DFT results

Crystal & Space group & Method & Result & expt. \\
\hline
O$_{6}$RhScSr$_{3}$ & R-3c, no. 167 & r2SCAN shifted to the HSE06 gap & ordinary-ray index of refraction at a wavelength of 589 nm 2.04; refractive index n in the crystallographic c direction at λ = 589 nm 2.20 & - \\
RbLiScBr5 & C2/c & r2SCAN+rVV10 shifted to the HSE06 gap & index of refraction at 589 nm for light polarized 7° from the c-axis 1.84; 589 nm index of refraction with vibration direction approximately normal to (100) 1.85; n (E ∥ b, λ = 589 nm) 1.86 & - \\
BeCaO$_{6}$Si$_{2}$ & C2/c, no. 15 & r2SCAN shifted to the HSE06 gap & RI at 589 nm (vibration direction 9° from a) 1.60; n (E ∥ b, λ = 589 nm) 1.61; refractive index at 589 nm for light polarized nearly perpendicular to the ab plane 1.63 & - \\
Gd$_{2}$Mo$_{2}$O$_{7}$ & I4$_{1}$/a, no. 88 & r2SCAN+U shifted to the HSE06 gap & ordinary-ray index of refraction at a wavelength of 589 nm 2.34; refractive index n in the crystallographic c direction at λ = 589 nm 2.31 & - \\
NH$_{4}$B$_{6}$PO$_{10}$(OH)$_{4}$·H$_{2}$O & P-1, no. 2 & r2SCAN+rVV10 shifted to the HSE06 gap & RI at 589 nm (vibration direction 33° from a) 1.46; refractive index at 589 nm in a direction 44° from the b axis 1.54; index of refraction at 589 nm for light polarized 39° from the c-axis 1.55 & - \\
MnS (manganese sulfide) & Amm2, no. 38 & r2SCAN shifted to the HSE06 gap & refractive index along the a axis at 589 nm 2.69; n (E ∥ b, λ = 589 nm) 2.63; refractive index n in the crystallographic c direction at λ = 589 nm 2.55 & MnS (Fm-3m): refractive index 2.7 (at 589 nm, 6-coordinate polymorph); MnS (alabandite, Fm-3m): refractive index 2.7 (at 671 nm) \\
pseudo-hollandite Cr$_{5}$Se$_{8}$Tl & - & r2SCAN shifted to the HSE06 gap & index of refraction at 589 nm for light polarized 16° from the c-axis 3.03; n (E ∥ b, λ = 589 nm) 3.54; RI at 589 nm (vibration direction 31° from a) 3.96 & - \\
O$_{8}$P$_{2}$SnSrZn & P-1, no. 2 & r2SCAN shifted to the HSE06 gap & refractive index at 589 nm in a direction 33° from the b axis 1.77; index of refraction at 589 nm for light polarized 35° from the c-axis 1.79; RI at 589 nm (vibration direction 32° from a) 1.83 & - \\
CaSb$_{2}$Te$_{4}$ & R-3m, no. 166 & r2SCAN+rVV10 shifted to the HSE06 gap & ordinary-ray index of refraction at a wavelength of 589 nm 4.92; refractive index n in the crystallographic c direction at λ = 589 nm 5.25 & - \\
CuS$_{2}$SrTeY & Cmcm, no. 63 & r2SCAN+rVV10 shifted to the HSE06 gap & refractive index along the a axis at 589 nm 2.73; n (E ∥ b, λ = 589 nm) 2.65; refractive index n in the crystallographic c direction at λ = 589 nm 2.79 & - \\
Co$_{2}$CrMn$_{3}$O$_{24}$P$_{6}$ & P1, no. 1 & r2SCAN+U shifted to the HSE06 gap & index of refraction at 589 nm for light polarized 35° from the c-axis 2.06; RI at 589 nm (vibration direction 34° from a) 2.14; index of refraction at 589 nm for light polarized almost perpendicular to the ac-plane 2.20 & - \\
Sr2P2Se6 & P21/c & r2SCAN+rVV10 shifted to the HSE06 gap & n (E ∥ b, λ = 589 nm) 2.55; refractive index n at 589 nm for polarisation normal to (100) 2.60; refractive index n in the crystallographic c direction at λ = 589 nm 2.65 & - \\
GaO$_{3}$PS & P1, no. 1 & r2SCAN shifted to the HSE06 gap & refractive index at 589 nm in a direction 27° from the b axis 1.67; RI at 589 nm (vibration direction 3° from a) 1.76; refractive index at 589 nm for light polarized nearly perpendicular to the ab plane 1.88 & - \\
CaMo$_{2}$O$_{8}$Sr & I-4m2, no. 119 & r2SCAN shifted to the HSE06 gap & ordinary-ray index of refraction at a wavelength of 589 nm 1.90; refractive index n in the crystallographic c direction at λ = 589 nm 2.01 & - \\
Ag2PuO4 & P2/m & r2SCAN shifted to the HSE06 gap & index of refraction at 589 nm for light polarized 19° from the c-axis 2.18; RI at 589 nm (vibration direction 46° from a) 2.34; n (E ∥ b, λ = 589 nm) 3.54 & - \\
KTlZrS3 & P21/m & r2SCAN+rVV10 shifted to the HSE06 gap & refractive index at 589 nm for light polarized nearly perpendicular to the ab plane 2.76; n (E ∥ b, λ = 589 nm) 3.09; RI at 589 nm (vibration direction 4° from a) 3.16 & - \\